Simulation summary

Compound	Symmetry	System	Theory	Result
CoFeTi$_2$	P4/mmm	-	rMS-RPBEl	average DOS within approximately ±0.2 eV of the Fermi level 0.518 states/eV per atom; Fermi velocity averaged over the Fermi surface 3.568 10⁵ m/s; spin polarization near the Fermi level 56.33 %; maximum local spin moment 1.097 μ_B
Pt$_2$BaSi	Pmmn	-	LDA	average DOS within approximately ±0.2 eV of the Fermi level 0.374 states/eV per atom
TiTe3	P21/m	-	v2-sregTM	average DOS within approximately ±0.2 eV of the Fermi level 0.342 states/eV per atom
IrTi	P4/mmm	uniaxial strain ∥ [110]: +1.6%, transverse dimensions constant	LDA	average DOS within approximately ±0.2 eV of the Fermi level 1.029 states/eV per atom; Fermi velocity averaged over the Fermi surface 4.103 10⁵ m/s; strain-induced change in total energy 4.477 meV/atom; σ$_{uniaxial}$ (tensile > 0) 5.859 GPa
In$_4$AuLiCa$_2$	Amm2	-	AM05	average DOS within approximately ±0.2 eV of the Fermi level 0.355 states/eV per atom
Pt2Ni2CuRu3	I4mm	-	HISS	average DOS within approximately ±0.2 eV of the Fermi level 0.823 states/eV per atom
Pt$_4$Cr	I4/m	at the lattice parameters of CrRh$_4$	r2SCAN	average DOS within approximately ±0.2 eV of the Fermi level 1.074 states/eV per atom
La2Pt3Ag3	Amm2	-	optB88-vdW	average DOS within approximately ±0.2 eV of the Fermi level 0.481 states/eV per atom